Computed values

[SCAN] TiPt2S2Se4, sheet (remark: doubtful): electron effective mass = 0.94 m0
[AM05] Pb2HfTiO6 (space group P4mm, #99), biaxially strained by -0.75% in the (100) plane: electron effective mass = 0.50 m0
[mBJ] LaSc5Al2O12 (space group Cm, #8): electron effective mass = 1.94 m0
[DFT (PBEsol)] Sb6C5O5 (space group Cm) (remark: doubtful: the gap is so narrow that the bands may be inverted): electron effective mass = 0.40 m0
[DFT (PBE)] LaLuAl2O6 (space group I-42m, #121), under uniaxial strain of -1% in the [110] direction: electron effective mass = 0.74 m0
[DFT (r2SCAN)] Ga3PAs2 (space group Cmc21, #36): electron effective mass = 0.16 m0
[rev-vdW-DF2] gray elemental selenium, under uniaxial strain of -1.5% in the [11-20] direction (remark: doubtful: it relaxed to a cell whose proportions differ from the given one's by over 8%): electron effective mass = 0.09 m0
[DFT (PBEsol)] Ge2Si3 (space group C2/m), +1% biaxial strain in the (001) plane: electron effective mass = 0.26 m0
[PBE+D3] MgZnPI (space group P3m1, #156), under 2 GPa: electron effective mass = 0.21 m0
[DFT (PBEsol)] gallium monotelluride, atomically thin sheet, constrained to the GaSe lattice: electron effective mass = 0.27 m0
[DFT (r2SCAN)] BeSc2P2S (space group P-6m2, #187), under 3 GPa: electron effective mass = 0.59 m0
[DFT (PBEsol)] Mg3Hf2O7 (space group Cmc21, #36): electron effective mass = 0.41 m0
[DFT (PBEsol)] BaAlBO3F2 (space group P-62c, #190), biaxially strained by -1.5% in the (0001) plane: electron effective mass = 0.45 m0
[DFT (PBE)] Cd2SeS (space group Pmn21, #31), biaxially strained by +0.5% in the (001) plane: electron effective mass = 0.08 m0
[LAK] Sc2In2AlN5 (space group R3m, #160): electron effective mass = 0.51 m0
[DFT (PBEsol)] Al3PAs2 (space group Imm2, #44), under uniaxial strain of -2% in the [010] direction: electron effective mass = 0.31 m0
[DFT (LDA)] C (space group Fd-3m): electron effective mass = 0.40 m0 [observed: electron mass 0.386 m_e (diamond, single crystal, conductivity, time-resolved cyclotron resonance)]
[DFT (PBEsol)] tetragonal γ-lithium aluminium oxide, biaxially strained by -1.6% in the (001) plane: electron effective mass = 0.47 m0
[LAK] La2ScBiO6 (space group Fm-3m, #225): electron effective mass = 0.95 m0
[DFT (PBE)] PbCd3Te4 (space group R3m): electron effective mass = 0.16 m0
[GFN1-xTB (tight binding)] AgCuBr2 (space group R3m, #160), under uniaxial strain of +1.5% in the [0001] direction: electron effective mass = 0.52 m0
[vdW-DF-cx] Hf3N2O3 (space group Cmcm, #63), under uniaxial strain of -1.5% in the [100] direction: electron effective mass = 0.85 m0
[DFT (PBEsol)] PbCaTi2O6 (space group Cmcm, #63) (remark: doubtful): electron effective mass = 0.72 m0
[DFT (PBE)] orthorhombic La2TiO5, -3% [100] uniaxial strain, lateral dimensions fixed: electron effective mass = 2.40 m0